formula  space group  system  method  remark  result
wurtzite CoO(0001) with 5.7 bridging OH per nm² (a model of native cobalt oxide)  -  reaction Ru(tmm)(CO)3 → Ru(tmm)(CO)2* + CO (Ru(tmm)(CO)3 = tricarbonyl(trimethylenemethane)ruthenium), supercell area of 1.40 nm²  r²SCAN+rVV10  this method missed its lab check on barriers; a lower path may exist  activation barrier (from the adsorbed state) 1.37 eV; transition-state energy (relative to the separated reactants) 0.69 eV
adsorbed HfHCl on Hf/N-terminated HfN(100)  -  -  optB88-vdW//rev-vdW-DF2  the same calculation in rev-vdW-DF2 missed its lab check  formation energy (against Hf(s) and HCl(g)) -2.39 eV
loss of one O atom from adsorbed WO₂F to the W(110) surface, leaving WOF* and O*  -  -  optB88-vdW//rev-vdW-DF2  the same calculation in rev-vdW-DF2 missed its lab check  activation barrier from the adsorbed reactant 0.08 eV
the gas-phase dissociation AlF3(SMe2)⁺ (in loosely held pieces) → AlF3⁺ + Me2S  -  -  ωB97M-V//ωB97X-D3(BJ)  not checked against measurements; unsure, as CCSD(T) disagrees  dissociation energy at 0 K 5.88 eV
alpha-GaN  -  iridium-for-gallium substitution (Ir_{Ga}), defect charge of +2  r²SCAN  -  displacement of Ir from the lattice site 0.08 Å
Co(CH₂CHCH)* dissociation to Co* + CH₂CHCH* over Al/Co-terminated CoAl(110)  -  -  harmonic transition-state theory on optB88-vdW//rev-vdW-DF2  the same calculation in rev-vdW-DF2 missed its lab check on barriers; the program warned about an electronic state  log10 of the forward rate constant in s⁻¹ (200 °C) 9.0; log10 of the forward rate constant in s⁻¹ (300 °C) 9.6; log10 of the forward rate constant in s⁻¹ (400 °C) 10.0; log10 of the backward rate constant in s⁻¹ (300 °C, per site at unit coverages) 9.1
t-ZrO₂ (space group P42/nmc) co-doped with 12.5% Al and 6.25% Ge on cation sites plus 3.12% compensating V_O per O site  -  relaxed lattice parameters and positions (zero stress), one Zr₂₆Al₄Ge₂O₆₂ SQS, no configurational averaging  PBEsol  not checked against measurements; the tetragonal cell is distorted, and is tetragonal only on average  mean optical permittivity 5.16
am-In₂O₃  -  In atom (neighbours O at 2.05, 2.10, 2.13, 2.15 and 2.27 Å; nearest metal In at 3.15 Å; 4.4 Å from the defect) at an O vacancy (charge +1; the missing O was bonded to 3 In; nearest metals In at 1.9 Å, In at 2.0 Å, In at 2.9 Å, In at 3.6 Å and In at 3.7 Å)  r²SCAN  not checked against measurements; a learned potential made the glass; it may ionize in a larger cell; this method's Ga and In couplings were 30 to 70% too small in two measured radicals; the isotropic part lacks core polarization; this form is never the stable one in HSE06  isotropic ¹¹⁵In hyperfine coupling 125 MHz; principal ¹¹⁵In hyperfine value (smallest in size) 122 MHz; principal ¹¹⁵In hyperfine value (middle in size) 122 MHz; principal ¹¹⁵In hyperfine value (largest in size) 132 MHz
the gas-phase dissociation AlCl2(NMe2) → AlCl2 + NMe2  -  -  r²SCAN-D4//ωB97X-D3(BJ)  not checked against measurements  bond dissociation energy at 0 K 3.68 eV
amorphous mixed oxide of indium, gallium and zinc in the atomic proportions 3:1:1  -  O atom (of a hydroxyl; neighbours Ga at 1.94 Å (which has 4 O), Zn at 2.06 Å (4 O); H at 0.972 Å; 0.97 Å from the defect) at interstitial H (charge +1; as a hydroxyl; nearest metals Ga at 2.4 Å, Zn at 2.7 Å, Zn at 2.8 Å, Zn at 2.9 Å and Ga at 3.0 Å), broadened by 1 eV, energy scale aligned to the experimental peak of ZnO  LAK with a full core hole on r²SCAN geometries  not checked against measurements; a learned potential made the glass  peak cross-section of the O K-edge absorption (1st of 3 peaks) 1.31 Mb; peak cross-section of the O K-edge absorption (2nd of 3 peaks) 1.30 Mb; peak cross-section of the O K-edge absorption (3rd of 3 peaks) 0.54 Mb
gas-phase dissociation SnMe(NMe2)2 → Sn(NMe2)2 + CH3  -  -  PBE0-D3(BJ)//ωB97X-D3(BJ)  not checked against measurements  bond dissociation energy at 0 K 0.99 eV
2H-MoS2 (P63/mmc) with As on 6.25% of the S sites (2.3×10²¹ cm⁻³)  -  bulk layered crystal, periodic array of neutral dopants, at the undoped r2SCAN+rVV10 lattice, no spin-orbit coupling  TASK on r²SCAN+rVV10 geometries  the same calculation in HSE06 missed its lab check  optical effective mass along c (undoped host with as many holes in rigid bands) 1.17 m_e; optical effective mass perpendicular to c (undoped host with as many holes in rigid bands) 0.853 m_e
the reaction Pt(acac)2(g) + H2(g) → Pt(s) + 2 CH3C(O)CHCCH2(g) + 2 H2O(g)  -  acac: acetylacetonate  r²SCAN+rVV10//rev-vdW-DF2  this method missed its lab check, putting depositions too far uphill  electronic reaction energy 2.49 eV; reaction free energy with each gas at 1 bar (200 °C) 0.39 eV; reaction free energy with each gas at 1 bar (300 °C) -0.03 eV; reaction free energy with each gas at 1 bar (400 °C) -0.44 eV
a shorted capacitor of polar (Pca21) Hf0.5Zr0.5O2 (111) between Ru(0001) electrodes  -  6 cation planes thick, ordered alloy, hcp Ru strained to fit the film, abrupt single-domain model, polarization counted from cubic fluorite, with Y in place of all the outermost cations and 1/2 O removed for each outermost cation at its top interface, polarized away from the top interface, planes counted from the interface that the polarization points away from  r²SCAN+rVV10  not checked against measurements  mean cation Bader charge in cation plane 1 2.12 e; mean cation Bader charge in cation plane 2 2.67 e; mean cation Bader charge in cation plane 3 2.67 e; mean cation Bader charge in cation plane 4 2.67 e; mean cation Bader charge in cation plane 5 2.67 e; mean cation Bader charge in cation plane 6 2.53 e
vapor-phase conversion of RhCl(CO)₂ and Zn(C₂H₅)₂ into Rh(C₂H₅)(CO)₂ and Zn(C₂H₅)Cl by exchange of ligands  -  -  ωB97X-D3(BJ)  -  Rh-C distance (new bond in the first product) 2.05 Å; Rh-C Mayer bond order (new bond in the first product) 0.75; Hirshfeld charge on the Rh in the first product 0.14 e; Zn-Cl distance (new bond in the second product) 2.11 Å; Zn-Cl Mayer bond order (new bond in the second product) 1.02; Hirshfeld charge on the Zn in the second product 0.50 e
Ge(001)-2x1:Cl  -  neutral Sb atom on Ge's site, surface supercell of 1.28 nm²  RPBE//r²SCAN+rVV10  r2SCAN+rVV10 missed its lab check  segregation energy from the ninth atomic layer to the top atomic layer (negative if favourable) 0.16 eV; segregation energy from the ninth atomic layer to the second atomic layer (negative if favourable) -0.19 eV; segregation energy from the ninth atomic layer to the third atomic layer (between the dimer rows) (negative if favourable) -0.05 eV; segregation energy from the ninth atomic layer to the third atomic layer (under a dimer row) (negative if favourable) -0.21 eV; segregation energy from the ninth atomic layer to the fourth atomic layer (between the dimer rows) (negative if favourable) -0.13 eV; segregation energy from the ninth atomic layer to the fourth atomic layer (under a dimer row) (negative if favourable) -0.11 eV
NiAl  No. 221  freestanding 0.4-nm-thick (110)-oriented thin film, 2-atomic-layer film with current flowing along [11̄0] at 300 K  r²SCAN  not checked against measurements  ballistic conductance per width (Fermi level shifted by -0.2 eV) 7.47 G₀/nm; ballistic conductance per width (Fermi level shifted by -0.1 eV) 7.71 G₀/nm; ballistic conductance per width (Fermi level shifted by +0.1 eV) 7.03 G₀/nm; ballistic conductance per width (Fermi level shifted by +0.2 eV) 6.47 G₀/nm
TiO₂:Y (rutile, 2 Y_Ti + 1 V_O in 8 f.u.)  -  (101) film with in-plane lattice fixed to SnO₂, most favorable arrangement found, P1 symmetry, in the ideal rutile frame, one domain, fixed-cell response at 0 K  LDA  the same calculation in r2SCAN+rVV10 missed its lab check; undoped rutile TiO2 comes out much too soft  lowest principal static permittivity 13.8; middle principal static permittivity 38.8; highest principal static permittivity 46.5
4H-SiC  -  tungsten-for-silicon substitution (W_{Si}), Si_k site, net magnetic moment 1 μB when the charge is +1 and 2 μB when it is 0  HSE06  such barriers missed their lab check, and real ones can be far lower  classical capture barrier from the configuration-coordinate curves (electron capture at charge +1) 1.27 eV; Marcus capture barrier (electron capture at charge +1) 0.95 eV; Marcus capture barrier (hole capture at charge 0) 1.41 eV
reaction NbH(Cp)* → NbH* + (Cp)* on Si-terminated NbSi2(10-12)  -  -  harmonic transition-state theory on rev-vdW-DF2  this method missed its lab check on barriers; the surface itself rearranges; no saddle, and the path may rise further  log10 of the backward rate constant in s⁻¹ (300 °C, per site at unit coverages) 8.6
reaction Ta((CH3)3CNH)(NH2)* → Ta((CH3)3CNH)(NH)* + H* on N-terminated ε-TaN(10-11)  -  -  harmonic transition-state theory on RPBE//rev-vdW-DF2  -  log10 of the forward rate constant in s⁻¹ (200 °C) 5.6; log10 of the forward rate constant in s⁻¹ (300 °C) 7.1; log10 of the forward rate constant in s⁻¹ (400 °C) 8.1; log10 of the backward rate constant in s⁻¹ (300 °C, per site at unit coverages) -2.2
ClF₃ on the clean rutile TiO₂(110) surface  -  coverage 0.87 per nm², reacted: split into F2Cl (on O) and F (on Ti), 1 Cl-F bond opened  RPBE-D3//r²SCAN+rVV10  not checked against measurements; depends on the slab's thickness; other products may be lower  reactive adsorption energy from the gas (negative if exothermic) -1.42 eV
butanal adsorbed on α-cristobalite SiO2(101) with 2.4 OSiMe3 and 2.4 OH per nm²  -  coverage 0.61 per nm², reacted: C5H11O (with CH3 from the surface, on Si)  rev-vdW-DF2//r²SCAN+rVV10  not checked against measurements; one of several forms of this termination; other products may be lower  reactive adsorption energy from the gas (negative if exothermic) -1.81 eV
a free-standing (101) film of 8 cation layers cut from tetragonal (P42/nmc) ZrO2  -  indexed on a 3.6 × 3.6 × 5.2 Å cell, bare  r²SCAN+rVV10  not checked against measurements  spacing between cation layers 1 and 2 (counted from the surface, mean of both faces) 2.905 Å; spacing between cation layers 2 and 3 (counted from the surface, mean of both faces) 2.952 Å; spacing between cation layers 3 and 4 (counted from the surface, mean of both faces) 2.954 Å; spacing between cation layers 4 and 5 (counted from the surface, mean of both faces) 2.956 Å
interstitial N at the coincidence interface of Al3Sc(111) with Si-terminated 3C-SiC(111)  -  1 solute per 1.16 nm², 4:13 surface unit cell match, twist angle 13.9°, SiC strain 4.1% and 4.1%  r²SCAN  not checked against measurements; an idealized interface, with no sites tried inside the SiC; the conductor would break within itself first; includes a transfer of charge that parted faces wouldn't have  free-surface segregation energy from an interstitial site in bulk Al3Sc (negative if bound) (solute on the SiC fracture surface) -0.28 eV
gas-phase dissociative electron attachment e⁻ + InMe(acac) → InMe + acac⁻  -  acac: acetylacetonato  ωB97M-V//ωB97X-D3(BJ)  not checked against measurements  thermochemical threshold energy at 0 K -0.34 eV
amorphous In-Ga-Zn oxide (In:Ga:Zn = 1:3:6)  -  O vacancy holding one H (charge 0; as H on metal; the missing O was bonded to 1 In, 2 Ga and 1 Zn; nearest metals Ga at 1.7 Å, Ga at 1.9 Å, Zn at 1.9 Å, In at 2.6 Å and Ga at 3.2 Å)  HSE06  not checked against measurements; a learned potential made the glass  energy relative to the mean of the two neighbouring charge states (positive if this form is never stable) 1.06 eV
InSe monolayer, free-standing, with one top-side Se point vacancy and one Na atom  -  -  HSE06+rVV10 on r²SCAN+rVV10 geometries  the same calculation in r2SCAN+rVV10 missed its lab check  binding energy (at its deepest site, against the free atom, positive if bound) 1.99 eV; energy relative to the free atom (at the transition state for passing through) 0.33 eV; energy relative to an adatom on the pristine sheet (at its deepest site) -0.80 eV; energy relative to an adatom on the pristine sheet (at the transition state for passing through) 1.51 eV
SiO₂/Si₀.₇₅Ge₀.₂₅(001) strained to Si  -  Si atom (bonded to 3 O at 1.61 to 1.64 Å and 1 Si at 2.41 Å; 1.2 Å from the defect's centre; 3.3 Å into the amorphous SiO2 from the interface) at an O vacancy (charge 0; 2.7 Å into the amorphous SiO2 from the interface) in a stack  HSE06 ΔSCF  atoms' shifts narrowly missed their lab check; one small model of the interface; the alloy is an ordered stand-in; the frozen core made Si's shifts 12% too large in test molecules; includes this model's interface dipole  core-level Si 2p binding-energy shift (relative to the mean line inside the Si0.75Ge0.25 without the defect) 3.13 eV
interstitial Co in amorphous HfO₂  -  charge state q = +2, electron chemical potential at midgap, average over the cells' most stable sites  r²SCAN+rVV10 on r²SCAN geometries  not checked against measurements; a learned potential made the glass  solution energy (against bulk Co) 0.66 eV; solution energy (against a free Co atom) -4.24 eV
the Σ61 (650)[001] symmetric tilt grain boundary in fcc Ir  -  -  RPBE  not checked against measurements; the work of separation may be too high; may not be converged  work of separation 4.12 J/m²
gaseous Ta(NtBu)⁻  -  triplet, anion of: (tert-butylimido)tantalum  ωB97M-V//ωB97X-D3(BJ)  the singlet is spin-contaminated, so the true gap is probably about twice this  electronic energy of the singlet relative to the triplet 0.35 eV